Calculated properties

Eu3LuHg2Cd2 (P-4m2) was studied in PBE, where its ΔHf equals -0.4 eV/atom.
Within LDA, the (010) surface of monoclinic AlGaSb2 (Cm) (t_film = 4.4 Å) (remark: doubtful: it includes the strain energy of another functional's geometry) is found to have an E_surf of 0.6 J m⁻².